Calculated properties

We ran v2-sregTM on CoNi$_{2}$Pb in P4/mmm, no. 123 and found that its electronic DOS in a window of about ±0.2 eV centered on the Fermi energy is 0.524 states/eV per atom, its average v$_{F}$ is 2.433 10⁵ m/s, its spin polarization near E$_{F}$ is -52.15 % and its largest on-site spin moment is 0.988 μ_B. When Ir$_{3}$Ga in Fm$\bar{3}$m, no. 225 is calculated with LAK, the electronic DOS in a window of about ±0.2 eV centered on the Fermi energy is 0.667 states/eV per atom, the average v$_{F}$ is 3.406 10⁵ m/s, the spin polarization near E$_{F}$ is -21.41 % and the largest on-site spin moment is 1.065 μ_B. We ran HSE06 on GaIn$_{3}$N$_{2}$Sb$_{2}$ in Pm, no. 6 (under uniaxial strain of -1.2% in the [001] direction) (remark: doubtful: the average over energy may be far from the value at the Fermi level itself, and can even change the other way) and found that its electronic DOS in a window of about ±0.2 eV centered on the Fermi energy is 0.220 states/eV per atom. We ran PBEsol on ZrPd$_{2}$Cu in I4/mmm, no. 139 and found that its electronic DOS in a window of about ±0.2 eV centered on the Fermi energy is 0.387 states/eV per atom and its average v$_{F}$ is 5.202 10⁵ m/s. When SrNiCuZn in R3m, no. 160 is calculated with PBEsol+SOC, the electronic DOS in a window of about ±0.2 eV centered on the Fermi energy is 0.484 states/eV per atom. When GaBiC in R$\bar{3}$m, no. 166 is calculated with rev-vdW-DF2, the electronic DOS in a window of about ±0.2 eV centered on the Fermi energy is 0.498 states/eV per atom. When NbSn2Se2S4 in C2/m (+0.75% biaxial strain in the (001) plane) is calculated with rVV10, the electronic DOS in a window of about ±0.2 eV centered on the Fermi energy is 0.332 states/eV per atom, the E$_{strain}$ is 0.707 meV atom⁻¹ and the mean in-plane stress σ$_{∥}$ (positive = tensile) is 0.617 GPa. We ran rev-vdW-DF2 on HfPtSe2Te2 in C2/m and found that its electronic DOS in a window of about ±0.2 eV centered on the Fermi energy is 0.292 states/eV per atom. We ran LDA on HfTa$_{2}$S$_{2}$Se$_{4}$ in P3m1, no. 156 ((0001) in-plane biaxial strain of +1.5%) and found that its electronic DOS in a window of about ±0.2 eV centered on the Fermi energy is 0.655 states/eV per atom. We ran r2SCAN+SOC on Ni2FeAl in Fm-3m and found that its electronic DOS in a window of about ±0.2 eV centered on the Fermi energy is 0.844 states/eV per atom, its largest on-site spin moment is 3.066 μ_B and its highest atom-resolved orbital moment m$_{L}$ in absolute value is 0.040 μ_B. We ran r2SCAN+rVV10 on Pd$_{2}$Te$_{3}$ in R$\bar{3}$m, no. 166 and found that its electronic DOS in a window of about ±0.2 eV centered on the Fermi energy is 0.366 states/eV per atom. When LaAu$_{2}$Li$_{2}$ in I4/mmm, no. 139 is calculated with AM05, the electronic DOS in a window of about ±0.2 eV centered on the Fermi energy is 0.461 states/eV per atom. When D03 trimanganese silicide is calculated with HSE06 (remark: doubtful: the run may have ended in a false, metastable or unconverged electronic or spin state), the electronic DOS in a window of about ±0.2 eV centered on the Fermi energy is 0.299 states/eV per atom, the spin polarization near E$_{F}$ is -100 % and the largest on-site spin moment is 1.332 μ_B. As measured, it has an ordered moment of 1.7 μB (DO3, for Mn, B site, neutron diffraction). We ran HSE06 on Ge2Ga2S5 in P-3m1 (-1.2% biaxial strain in the (0001) plane) and found that its electronic DOS in a window of about ±0.2 eV centered on the Fermi energy is 0.075 states/eV per atom. When Ru$_{2}$CoNiAl$_{4}$ in P4mm, no. 99 is calculated with PBEsol, the electronic DOS in a window of about ±0.2 eV centered on the Fermi energy is 0.593 states/eV per atom, the isotropic shear modulus μ (Hill approximation) is 108.8 GPa, the modulus of elasticity (Hill average) is 275.8 GPa, the elastic modulus C$_{11}$ is 296.9 GPa, the elastic modulus C$_{12}$ is 153.8 GPa and the elastic modulus C$_{13}$ is 135.0 GPa. We ran rVV10 on tantalum disulfide in Fmm2, no. 42 and found that its electronic DOS in a window of about ±0.2 eV centered on the Fermi energy is 0.818 states/eV per atom and its average v$_{F}$ is 2.475 10⁵ m/s. We ran HSE06 on Pt$_{3}$FePdNi$_{3}$ in P4mm, no. 99 and found that its electronic DOS in a window of about ±0.2 eV centered on the Fermi energy is 0.332 states/eV per atom, its spin polarization near E$_{F}$ is -32.46 % and its largest on-site spin moment is 3.505 μ_B. When Ru$_{2}$Co$_{7}$Ni in P3m1, no. 156 (P = 20 GPa) is calculated with EV93, the electronic DOS in a window of about ±0.2 eV centered on the Fermi energy is 0.913 states/eV per atom, the spin polarization near E$_{F}$ is -31.48 % and the largest on-site spin moment is 1.669 μ_B. We ran PBEsol on Ta$_{3}$B$_{2}$ in P4/mbm, no. 127 ((110) in-plane biaxial strain of -4.5%) and found that its electronic DOS in a window of about ±0.2 eV centered on the Fermi energy is 0.275 states/eV per atom, its E$_{strain}$ is 97.09 meV atom⁻¹ and its mean in-plane stress σ$_{∥}$ (positive = tensile) is -29.71 GPa. When Fe$_{2}$Co$_{2}$Pd$_{3}$ in R3m, no. 160 is calculated with HSE06, the electronic DOS in a window of about ±0.2 eV centered on the Fermi energy is 0.406 states/eV per atom, the spin polarization near E$_{F}$ is -44.71 % and the largest on-site spin moment is 3.381 μ_B. We ran HSE06 on InGa2N2Sb in P3m1 and found that its electronic DOS in a window of about ±0.2 eV centered on the Fermi energy is 0.136 states/eV per atom. When KCu$_{4}$S$_{3}$ in P4/mmm, no. 123 is calculated with MS-PBEl, the electronic DOS in a window of about ±0.2 eV centered on the Fermi energy is 0.497 states/eV per atom. When MnCrAl$_{6}$ in P4/mmm, no. 123 is calculated with optB88-vdW+SOC, the electronic DOS in a window of about ±0.2 eV centered on the Fermi energy is 0.267 states/eV per atom, the largest on-site spin moment is 1.569 μ_B and the highest atom-resolved orbital moment m$_{L}$ in absolute value is 0.010 μ_B. We ran PBEsol+SOC on La$_{2}$Pt in R$\bar{3}$m, no. 166 and found that its electronic DOS in a window of about ±0.2 eV centered on the Fermi energy is 1.141 states/eV per atom and its average v$_{F}$ is 3.124 10⁵ m/s.